Computed values

B2GP-PLYP-D3(BJ)//ωB97X-D3(BJ) gives gaseous NbMe (name: methylniobium) (remark: not checked against measurements; a ground state's spin is unsure; spin-contaminated) an electron affinity (adiabatic) of 0.59 eV and an anion vertical detachment energy of 0.58 eV.
r²SCAN on HSE06 geometries predicts that a nitrogen–aluminum divacancy (V_N–V_Al) in wurtzite aluminum nitride (charge +3, spin 3/2, about Cs symmetry, nucleus: N with 4 Al at 1.89 Å, 2.88 Å from the atom with the most spin, mean of 2 alike) (remark: a state with opposed spins is lower; the ground state is unsure) has a ¹⁴N nuclear quadrupole coupling constant of 0.26 MHz and a Voronoi atomic spin population ρ of 0.051 electrons.
ωB97M-V//ωB97X-D3(BJ) predicts that gaseous IrClBr3⁻ (anion of: tribromochloroiridium) has a lowest-energy spin multiplicity of 3.
CCSD(T)//ωB97X-D3(BJ) predicts that the gas-phase dissociation Sn(OAc) → Sn + OAc (remark: not checked against measurements; an atom's spin-orbit lowering may be too small) has a bond strength (BDE, 0 K) of 4.09 eV.
dielectric-dependent range-separated hybrid r²SCAN gives a vacancy of Cl in free-standing monolayer BiOCl (remark: one charge is never the lowest in HSE06 (negative U); such values missed their lab check) an E(+1/0) - E_VBM of 4.12 eV, an E_CBM - E(+1/0) of 0.81 eV, a charge-state transition energy E(+1/0) on the absolute vacuum scale of -4.69 eV, an E(0/-1) - E_VBM of 3.84 eV, an E_CBM - E(0/-1) of 1.09 eV and a charge-state transition energy E(0/-1) on the absolute vacuum scale of -4.96 eV.
PBE0-D3(BJ) on r²SCAN+rVV10 geometries predicts that the reaction Si-O + HBr → Si-Br + H-O of one molecule with one Si-O bond in organosilicate glass (SiCOH) with two methyl groups to three Si (modelled as Si27C18O45H54) (at one 1.63 Å bond picked for a low transition state, with the attacked Si bonded to 3 O and 1 C, and the leaving O to 2 Si at an angle of 140° to the bond) (remark: the glass is a bond-switching model) has a theoretical band gap at Γ of the host cell before the molecule is added of 7.88 eV, a theoretical cell bandgap at the Γ point with the molecule adjacent, prior to reaction of 7.49 eV, a theoretical electronic gap of the cell at k = 0 in the transition state (TS) of 7.04 eV and a theoretical Γ–Γ gap of the periodic cell in the product configuration of 7.75 eV.
rev-vdW-DF2 gives the reaction SiCl* → Cl* + Si* on Si/Ti-terminated C54-TiSi2(131) (axes a < b < c) (remark: not checked against measurements) a ΔE of reaction with adsorbates at infinite separation of -1.02 eV.
r²SCAN on r²SCAN+rVV10 geometries predicts that a surface Si atom (bonded to 3 Co and 3 Si, and to S of the adsorbate; level with the adsorbate-free surface's top heavy atom) beside reacted H2S (split into SH (on Co and Si) and H (on Co)) on bare CoSi2(111), ending in a Si-Co-Si trilayer (coverage 0.91 per nm²) (remark: other products may be lower) has a ground-state partial charge on Si from Bader analysis of 0.93 e and a Bader charge of Si with the core hole (hole charge included) of -0.09 e.
ωB97M-V//r²SCAN+rVV10 with a CCSD(T) cluster correction predicts that the reaction B2H6 → B2H6* (in which its B-H bond parts) on amorphous Si₃N₄ surface with 4.3 NH₂ nm⁻² and 4.3 NH nm⁻² (1.16 nm² cell) (remark: r2SCAN+rVV10 missed its lab check on barriers; its edge-sharing tetrahedra may be unusually reactive; one patch of a glass that a learned potential made; the slab has a lower form) has a transition-state level, with the zero of energy at the separated reactants of -0.25 eV.
HSE06 (relaxed in HSE06) predicts that N on O's site in amorphous In-Ga oxide (In:Ga = 1:2) (at an O site originally bonded to Ga at 1.81 Å, Ga at 1.86 Å, In at 2.06 Å) (remark: a learned potential made the glass; not checked against measurements, and a related check on crystals missed; one site in one model) has an incorporation energy of ½N₂ into the O vacancy (initial charge 0, final charge -1, Fermi energy at the CBM, negative if exothermic) of 0.46 eV and an incorporation energy of ½N₂ into the O vacancy (initial charge +2, final charge -1, Fermi energy at the CBM, negative if exothermic) of -0.65 eV.
TASK predicts that an O vacancy near the interface of SiO₂ on the ±c polar faces of 4H-SiC (3.8 Å into the amorphous SiO2 from interface 2, the C face, (000-1), of 4H-SiC against SiO2, at a site bonded to 2 Si) (remark: one site in one model; the same calculation in HSE06 missed its lab check) has a trap energy E_T − E_V for the +2/0 transition, with E_V of 4H-SiC of 0.79 eV.
DFT-r2SCAN gives Mg on Ga's site in zinc-blende GaAs [F-43m] (charge -1) (remark: such values missed their lab check; one k-point can split like atoms by about 0.3 eV) an initial-state contribution to the As 3d XPS binding-energy shift from the pristine crystal, averaged over 4 atoms 2.5 Å from the defect centre of -0.75 eV.
DFT-r2SCAN predicts that a N-for-O substitution next to an In-for-Hf substitution (N_O–In_Hf) in baddeleyite-type hafnia (charge +4, at a 3-fold site of O, C1 symmetry, local vibrational mode: the highest of 3, mainly a stretch of O-N) (remark: its lab check passed, but had no case like this; the structure may be metastable in r2SCAN) has a harmonic wavenumber ν̃ of 1334 cm⁻¹, a harmonic vibrational frequency with the defect's ¹⁴N replaced by ¹⁵N of 1309 cm⁻¹ and a ¹⁸O-labelled mode wavenumber in the harmonic approximation (label replacing one ¹⁶O at 1.25 Å from the N of the defect) of 1303 cm⁻¹.
optB88-vdW//r²SCAN+rVV10 predicts that the reaction Ru(EtCp)(dmpd) → Ru(EtCp)* + dmpd* (Ru(EtCp)(dmpd) = (2,4-dimethylpentadienyl)(ethylcyclopentadienyl)ruthenium) at a full inhibitor layer of butylphosphonic acid (bound by BuPO3H2 → PC4H10O3* + ½ H2; 5.6 per nm²) on bare TiN(100) (1.78 nm² cell) (remark: not checked against measurements; a structure isn't fully relaxed; a surface atom is drawn up, over an unknown barrier; from a constrained structure, not a true saddle; its electronic state is in doubt) has a transition-state level, with the zero of energy at the separated reactants of 10.34 eV, a reaction barrier from the adsorbed state of 10.95 eV and a transition-state destabilization by the inhibitor (positive if raised), inhibited minus uninhibited surface at their respective best sites of 10.35 eV.
DFT-r2SCAN gives the CsCl-type RuAl(110) / CsCl-type IrAl(110) junction (listed from the bottom up, strained by up to 0.2%, close-packed rows parallel) (remark: an idealized interface) an interlayer spacing (between the lower RuAl and the upper IrAl) of 2.11 Å, a shortest Al-Al distance (between the lower RuAl and the upper IrAl) of 2.98 Å, a closest contact between aluminum in the RuAl below and iridium in the IrAl above of 2.65 angstrom, a closest contact between ruthenium in the RuAl below and aluminum in the IrAl above of 2.52 angstrom and a closest contact between ruthenium in the RuAl below and iridium in the IrAl above of 2.99 angstrom.
transition-state theory on r²SCAN+rVV10 gives the reaction Hf(NEtMe)4 → Hf(NEtMe)3* + NEtMe* (Hf(NEtMe)4 = tetrakis(ethylmethylamido)hafnium) at a full inhibitor layer of acetylacetone (enol) (bound by Hacac → C5H7O2* + ½ H2; 2.5 per nm²) on bare Ru(0001) surface (1.57 nm² cell, gas at 10 Pa) (remark: not checked against measurements; the inhibitors move aside, over an unknown barrier; with estimated vibrations) a log₁₀ of the net reaction rate per surface site (s⁻¹) at 150 °C, side reactions ignored of -13.5, a log₁₀ of the net reaction rate per surface site (s⁻¹) at 250 °C, side reactions ignored of -12.3 and a log₁₀ of the net reaction rate per surface site (s⁻¹) at 350 °C, side reactions ignored of -11.4.
DFT-HSE06 gives hafnium on the indium site with added hydrogen near the interface of a-Al₂O₃ on a-In₃GaZn₂O₈ (2.4 Å into the amorphous In3GaZn2O8 from interface 1) (remark: one site in one model) a net spin moment of the cell at charge +2 of 0.00 μ_B.
r²SCAN+rVV10 gives a cluster of 2 In atoms on α-cristobalite SiO₂(101) with 4.9 surface F per nm² (lowest flat-lying form) a d_min(In-In) in the cluster of 3.00 angstrom, a shortest distance to a surface F atom of 3.10 angstrom, a Q_Bader of the cluster of 0.12 e, a Σm_Hirshfeld over the cluster atoms (spin only) of 1.8 μ_B and an adhesion energy relative to the free cluster frozen in its supported geometry (positive = bound) of 0.35 eV.
r²SCAN+rVV10 predicts that wurtzite-type GaN doped with beryllium on 2.08% of the cation sites and oxygen on 2.08% of the anion sites (stress-free, one quasi-random Ga47BeN47O cell, single domain) (remark: not checked against measurements) has a piezoelectric constant e33 of 0.82 C/m2, a piezoelectric constant e31 of -0.38 C/m2, a piezoelectric constant e15 of -0.27 C/m2 and a substrate-clamped piezoelectric coefficient (e31,f) of -0.58 C/m2.
HSE06-D3(BJ)//r²SCAN+rVV10 with a ωB97M-V cluster correction gives the reaction GeCl2(g) + Cl* → GeCl3* (insertion in a surface bond) at a surface Si atom on chlorine-passivated silicon (110) surface (1.25 nm² cell) (remark: not checked against measurements; includes the strain of a crowded layer) a pre-reaction adsorption energy, negative when bound of -0.46 eV and a reaction energy relative to the separated reactants of 0.50 eV.
ωB97M-V//ωB97X-D3(BJ) predicts that the gas-phase dissociation MoPhCl5⁻ → MoCl5 + Ph⁻ (remark: not checked against measurements; far from the other functionals) has an energy of dissociation at 0 K of 4.12 eV.
a collision-limit estimate on PBE0-D3(BJ) predicts that the gas-phase reaction Sn(NMe2)3(OH) → Sn(NMe2)2(OH) + NMe2 (remark: not checked against measurements) has a log10 of an upper bound on the high-pressure rate constant in s⁻¹ at 200 °C of -3.2, a log10 of an upper bound on the high-pressure rate constant in s⁻¹ at 300 °C of 0.9 and a log10 of an upper bound on the high-pressure rate constant in s⁻¹ at 400 °C of 3.7.
rev-vdW-DF2//r²SCAN+rVV10 predicts that the reaction Mg* + 2 F* + 2 CO(g) → Mg vacancy + MgF2(CO)2(g) at a top Mg atom (originally bonded to 5 F) on MgF₂ (110) surface (1.58 nm² cell) (remark: not checked against measurements) has a ΔE_rxn per atom removed (overall reaction) of 4.64 eV.
r²SCAN with semicore states gives an In atom (bonded to 6 O at 2.05 to 2.42 Å) in amorphous In-Ga oxide (In:Ga = 3:1) (defect-free, quenched sample 3) (remark: such values missed their lab check, which had only other elements; a learned potential made the glass) a C_Q (e²qQ/h) of ¹¹⁵In of -384 MHz.